First-principles data

r2SCAN gives Y3IrI3 (P21/m) a ρ_calc of 6.03 g/cm3, an E_compound − E_competing phases of -12 meV per atom, a cohesive energy per atom of 4.65 eV/atom and a density of states at the Fermi level of 0.39 per eV per atom.